Calculated properties

Zn4NiSc [Pmma] | DFT (r2SCAN) | optical absorption per unit volume of a small spherical particle in water between 400 and 700 nm 17 μm²/μm³ | optical absorption per unit volume of a small spherical particle in water between 700 and 1350 nm 5.3 μm²/μm³
HfAuIn [I4/mmm] | DFT (r2SCAN) | optical absorption per unit volume of a small spherical particle in water between 400 and 700 nm 9.4 μm²/μm³ | optical absorption per unit volume of a small spherical particle in water between 700 and 1350 nm 4.1 μm²/μm³
Cu4Sc3Si4 [Immm] | DFT (r2SCAN) | optical absorption per unit volume of a small spherical particle in water between 400 and 700 nm 12 μm²/μm³ | optical absorption per unit volume of a small spherical particle in water between 700 and 1350 nm 4.9 μm²/μm³
TiErSi [P4/nmm] | DFT (r2SCAN) | optical absorption per unit volume of a small spherical particle in water between 400 and 700 nm 14 μm²/μm³ | optical absorption per unit volume of a small spherical particle in water between 700 and 1350 nm 5.7 μm²/μm³
ZnNiLa [Pnma] | DFT (r2SCAN) | optical absorption per unit volume of a small spherical particle in water between 400 and 700 nm 15 μm²/μm³ | optical absorption per unit volume of a small spherical particle in water between 700 and 1350 nm 5.2 μm²/μm³
Mg2PtCu3 [R-3m] | DFT (r2SCAN) | optical absorption per unit volume of a small spherical particle in water between 400 and 700 nm 22 μm²/μm³ | optical absorption per unit volume of a small spherical particle in water between 700 and 1350 nm 3.1 μm²/μm³
Mg3TiPt4 [P4/mmm] | DFT (r2SCAN) | optical absorption per unit volume of a small spherical particle in water between 400 and 700 nm 19 μm²/μm³ | optical absorption per unit volume of a small spherical particle in water between 700 and 1350 nm 3.7 μm²/μm³
Zn7AuAg2 [Cm] | DFT (r2SCAN) | optical absorption per unit volume of a small spherical particle in water between 400 and 700 nm 12 μm²/μm³ | optical absorption per unit volume of a small spherical particle in water between 700 and 1350 nm 2.6 μm²/μm³